In₃PSb₂ (P3m1, #156) by DFT (LDA) → lowest optical phonon at the zone centre (negative if imaginary) 31.14 cm⁻¹